DFT results

Compound; Symmetry; Method; ρ [g/cm^3]; avg. NN distance rNN [Å]; Cell parameter a [Å]; Length of lattice vector c [Å]; Average distance from the La site to its 6 nearest neighbors [Å]
Hf1 La2 Mg1 O6; R3, No. 146; DFT-PBEsol; 7.398; 2.119; 5.709; 13.76; 2.533